First-principles data

r²SCAN run on interstitial B at the (114)[1-10] symmetric tilt grain boundary in C11b MoSi2, one solute atom per 0.81 nm² (remark: not checked against measurements; the host has moments that may be an artifact; the fracture surfaces are metastable) finished: Rice-Wang change in the work of separation per solute atom (negative if embrittling) (solute left where the cleavage finds it) = -0.44 eV, change in the work of separation per area (solute left where the cleavage finds it) = -0.09 J/m², free-surface segregation energy from an interstitial site in bulk MoSi2 (negative if bound) (solute left where the cleavage finds it) = -2.19 eV
harmonic transition-state theory on r2SCAN+rVV10//rev-vdW-DF2 run on the reaction Ta(N(CH3)2)(NH3)* → Ta(HN(CH3)2)(NH2)* on N-terminated ε-TaN(10-11) (remark: the same calculation in rev-vdW-DF2 missed its lab check on barriers) finished: log10 of the forward rate constant in s⁻¹ (200 °C) = 4.0, log10 of the forward rate constant in s⁻¹ (300 °C) = 5.5, log10 of the forward rate constant in s⁻¹ (400 °C) = 6.5, log10 of the backward rate constant in s⁻¹ (300 °C) = 4.3
PBE0-D3(BJ) run on the gas-phase reaction SeMeBr → SeMe + Br finished: Se-Br distance to the leaving ligand in the reactant = 2.313 Å, total Wiberg-Mayer bond order to the leaving ligand = 0.96, relaxed force constant of the bond that breaks = 224 N/m, Bader charge on the leaving ligand in the reactant = -0.24 e, electronic dissociation energy to unrelaxed fragments = 249 kJ/mol
HSE06 on r2SCAN+rVV10 geometries run on GaN in the flat-layer P6_3/mmc-type hexagonal structure (planarity imposed), with Ca on 4.17% and Ta on 2.08% of cation sites, stress-free, one quasi-random Ga45Ca2TaN48 cell (remark: this method missed its lab check) finished: theoretical band gap (counting any defect levels) = 2.61 eV
ωB97X-D3(BJ) run on gas-phase reaction Hf(CH3O)3Cp + Si(NH2)4 → Hf(NHSi(NH2)3)(CH3O)3 + CpH, second reactant: a molecular model of an amino group; surface modeled: silicon nitride (remark: the new group bends back onto the metal, which a surface may not allow) finished: reaction entropy at 298 K and 1 bar = 6.6 J/(mol K), zero-point contribution to the reaction enthalpy = -3.6 kJ/mol
r²SCAN run on non-crystalline In–Ga–Zn oxide with [In]:[Ga]:[Zn] = 1:1:2, O atom (bonded to 1 In, 1 Ga and 1 Zn; 3.11 Å from the defect) at an O vacancy holding two H (charge +2; as one H on metal and a hydroxyl; the missing O was bonded to 1 In, 1 Ga and 2 Zn; nearest metals In at 2.0 Å, Zn at 2.2 Å, Zn at 2.4 Å, Ga at 2.6 Å and Zn at 3.5 Å) (remark: not checked against measurements; a learned potential made the glass; includes a lasting rearrangement of the glass; without the cell's charged background, about 0.2 eV higher per unit of positive charge; with the core hole its sign may differ) finished: initial-state O 1s binding-energy shift (relative to its element's mean in the defect-free film) = 0.32 eV, initial-state O 1s binding-energy shift (relative to the same atom without the defect) = -0.04 eV
PW6B95-D3(BJ)//ωB97X-D3(BJ) run on reactant complex (RC) for the ligand-exchange reaction TaI₅ + AlCl₃ → TaClI₄ + AlCl₂I in the gas phase, singlet (remark: not checked against measurements) finished: enthalpy at 298 K relative to the separated reactants = -67.2 kJ/mol
transition-state theory on optB88-vdW//r2SCAN+rVV10 run on clean Ru(0001) surface, reaction [C4H9O3P]H* + HfCp(NMe2)3 → [C4H9O3P]Hf(C5H5)(NMe2)2* + HNMe2 (HfCp(NMe2)3 = (cyclopentadienyl)tris(dimethylamido)hafnium) at a full inhibitor layer of butylphosphonic acid (bound by BuPO3H2 → PC4H10O3* + ½ H2; 5.7 per nm²), less one molecule per cell,, 1.57 nm² cell, gas at 10 Pa (remark: not checked against measurements; an unconfirmed saddle; the reference layer relaxed to a lower form; with estimated vibrations) finished: Arrhenius activation energy of the reaction from the adsorbed state (250 °C) = 2.00 eV, log10 of the rate constant of the reaction from the adsorbed state in s⁻¹ (250 °C) = -10.9, log10 of the reaction probability per collision (250 °C) = -22.9
B3LYP-D4/C-PCM run on second intermediate in the aqueous cleavage of the Si-N bond of Si(NH2)3-NH2 (a cluster model of silicon nitride) by water, 3 further explicit waters, in pure water, associative path; at this point: adduct finished: Si-N distance (bond to the leaving group) = 2.085 Å, Si-O distance (new bond) = 1.757 Å, angle between the new bond and the bond to the leaving group = 177 degrees
LAK on r2SCAN geometries run on a-InGaZnO₄ at a low density of 5.53 g/cm³, Ga atom (bonded to 4 O; 3.43 Å from the defect) at an O vacancy holding one H (charge +1; as H on metal; the missing O was bonded to 4 In; nearest metals In at 2.2 Å, In at 2.3 Å, In at 2.5 Å, In at 2.5 Å and Ga at 3.5 Å) (remark: such values missed their lab check; a learned potential made the glass; the sign means little, as η is near 1) finished: quadrupole coupling C_Q of ⁷¹Ga = 12.4 MHz
HSE06-D3(BJ)//r2SCAN+rVV10 run on H-covered Si(001)-2×1 with unrebonded SB steps, reaction SiCl4(g) + H* → SiCl3* + HCl(g) (exchange with a surface group; the two bonds swap partners) at a surface Si atom at a step's edge, 4.73 nm² cell (remark: not checked against measurements) finished: adsorption energy before reaction (negative if bound) = -0.44 eV, reaction energy (from the separated reactants to the separated products) = 0.55 eV, reaction energy (from the separated reactants to the adsorbed products, before desorption) = 0.33 eV, desorption energy of the gaseous product = 0.22 eV
ωB97M-V//ωB97X-D3(BJ) run on the gas-phase dissociative electron attachment e⁻ + CH3C≡CH → CH2C≡CH + H⁻, parent molecule: propyne (remark: not checked against measurements) finished: thermochemical threshold energy at 0 K = 3.09 eV